| Crystal | Space group | Case | experimental value | Theory | Remark | Result |
|---|---|---|---|---|---|---|
| NiAl | R-3m | (11-20) surface, 5.4 Å film | - | PET-OMat-S (machine-learned potential) | - | surface energy 1.59 J m⁻² |
| PtCdSb3 | I4mm | sheet, 2 layers | - | LDA | - | DOS within ~0.2 eV of E_F 0.515 states/eV per atom |
| Sn5C3 | P-43m, No. 215 | substitutional Si impurity at the C site, with 8.33% silicon | - | PBEsol | - | average distance from the impurity site to the 4 nearest atoms 2.660 Å; volumetric strain based on volume per atom 2.789 % |
| Y2Sc2AlPN4 | Imm2, No. 44 | neutral Sc-site vacancy (6-fold site), supercell size: 30 atoms | - | PBEsol | - | average outward displacement of the defect's nearest neighbors -0.012 Å; greatest distance moved by any host atom 0.577 Å |
| L12 AgAu3 | Pm-3m | - | - | PBEsol | - | bulk modulus B_0 161 GPa |
| niobium (Nb) | Im-3m, No. 229 | (111) slab, d_slab = 6.7 Å | Nb (Im-3m): mean surface energy 2.1 J/m² (high temperature, printed temperature unit doubtful) | EAM (force field) | - | surface energy 2.50 J m⁻² |
| BaSrZrTiO6 | F-43m | - | - | LDA | - | static relative permittivity 141.1 |
| InAlPAs | P3m1 | (11-20) surface, 8.2 Å film | - | PBEsol | - | conduction band minimum below the vacuum level 3.88 eV |
| boron nitride (BN) | - | neutral N-site vacancy in a sheet, supercell size: 32 atoms | - | PBE | - | M_tot per cell 1 μ_B; max. atomic spin moment m_s 0.048 μ_B |
| MoSeTe | P3m1, No. 156 | freestanding sheet, 1-layer-thick film | - | SCAN | doubtful: it includes the strain energy of another functional's geometry | E_form -0.43 eV per atom |
| ordered Ta0.5Nb0.5Ga3 | C2/m, No. 12 | neutral Ga-site vacancy (next to 8 Ga, 1 Nb and 3 Ta), supercell size: 24 atoms | - | PBE | - | DOS within ~0.4 eV of E_F 0.313 states/eV per atom |
| LaYO2I2 | Imma | sheet, 1 layer | - | optB88-vdW | - | conduction band minimum below the vacuum level 2.79 eV |
| TiMoSi2 | Pmn2_1, No. 31 | neutral Si-on-Ti antisite, 32 atoms per supercell, pure elements as reference | - | r2SCAN | doubtful: it includes the strain energy of another functional's geometry | defect formation enthalpy ΔH_f 4.02 eV |
| LiC6 | P6/mmm | (10-10) surface, 11.2 Å film | - | SevenNet-l3i5 (machine-learned potential) | - | surface energy 2.80 J m⁻² |
| vanadium disilicide (VSi2) | - | (0001) slab, roughly 11 Å in thickness, outermost V sites occupied by Nb | - | PBE | doubtful | DOS within ~0.2 eV of E_F 0.714 states/eV per atom |
| CoPtGeSi | Pmn21 | (100) surface, 7.0 Å film | - | PBEsol | - | electron work function 4.81 eV |
| SnNbVS6 | Cm, No. 8 | - | - | r2SCAN | - | DOS within ~0.2 eV of E_F 0.279 states/eV per atom; spin polarization around the Fermi energy 31.50 %; max. atomic spin moment m_s 1.248 μ_B |
| B6C3Se2S | - | freestanding sheet | - | PBEsol | - | ⟨d_NN⟩ 1.722 Å; height difference Δz between the highest and lowest atoms 2.833 Å; lattice constant a 5.036 Å; average bond length from Se to its 3 closest atoms 2.014 Å; average bond length from S to its 3 closest atoms 1.850 Å |
| θ-aluminum oxide(100) | - | d_slab = 17.4 Å | - | LDA | - | ionization potential (IP) 7.04 eV |
| NbN | I41md | (110) surface, 5.1 Å film | - | TPSS | doubtful: it includes the strain energy of another functional's geometry | surface energy 2.95 J m⁻² |
| WSTe | R3m, No. 160 | freestanding sheet, thickness of 2 layers | - | LDA | doubtful: the gap is so narrow that the bands may be crossed or inverted | theoretical band gap 0.03 eV |
| D03 TaW3 | - | - | - | rSCAN | - | DOS within ~0.4 eV of E_F 0.373 states/eV per atom; mixing energy relative to Ta and W in the Im-3m structure -92.89 meV atom⁻¹ |
| ordered In0.25Ga0.75Se0.5S0.5 | P3m1, No. 156 | neutral S-on-In antisite, 32 atoms per supercell, pure elements as reference | - | PET-OMat-S+D3(BJ) (machine-learned potential) | - | defect formation enthalpy ΔH_f 2.09 eV |
| alpha-Ti | P63/mmc | - | - | PBEsol | - | DOS within ~0.4 eV of E_F 1.242 states/eV per atom |